{"compound": "Y2CoPtC", "space_group": "P4/mmm", "method": "HSE06 hybrid DFT", "remark": "without LO-TO splitting", "highest Γ-point phonon frequency [cm-1]": 823}
{"compound": "Sb₄AlNAs₄", "space_group": "I-4, tetragonal", "system": "+1% [110] uniaxial strain, lateral dimensions fixed", "method": "r2SCAN meta-GGA", "remark": "without LO-TO splitting", "highest Γ-point phonon frequency [cm-1]": 390}
{"compound": "NiWTe", "space_group": "P3m1", "method": "optB88-vdW", "remark": "without LO-TO splitting", "highest Γ-point phonon frequency [cm-1]": 184}
{"compound": "W₄S₃Se₅", "space_group": "P3m1, trigonal", "system": "biaxial ε_∥ = +1.2%, (0001) plane", "method": "GFN1-xTB (tight binding)", "remark": "doubtful: it relaxed to a cell whose proportions differ from the given one's by over 8%; without LO-TO splitting", "highest Γ-point phonon frequency [cm-1]": 412}
{"compound": "In4Co4BiSb3", "space_group": "P-43m", "system": "-1% uniaxial strain along [110]", "method": "DFT (PBEsol)", "remark": "without LO-TO splitting", "highest Γ-point phonon frequency [cm-1]": 202}
{"compound": "CuSn", "space_group": "P6/mmm", "method": "AM05", "remark": "without LO-TO splitting", "highest Γ-point phonon frequency [cm-1]": 201}
{"compound": "CuPS", "space_group": "Pnma, orthorhombic", "method": "DFT (PBEsol)", "remark": "without LO-TO splitting", "highest Γ-point phonon frequency [cm-1]": 471}
{"compound": "TiN", "space_group": "F-43m", "method": "DFT (PBEsol)", "remark": "without LO-TO splitting", "highest Γ-point phonon frequency [cm-1]": 568}